Simulation summary

| crystal | symmetry | theory | formation energy referenced to the Imm2 phases of Zr2As2TeSe and Zr2P2TeSe [meV per atom] |
|---|---|---|---|
| Zr4As3PTe2Se2 | P1 | hybrid DFT (HSE06) | 2.284 |